Calculated properties

the gas-phase dissociative electron attachment e⁻ + ReO3Br → ReO3 + Br⁻ | CCSD(T)//ωB97X-D3(BJ) (remark: not checked against measurements; some of this molecule's thresholds have a large triples correction) | 0 K thermochemical threshold energy 0.30 eV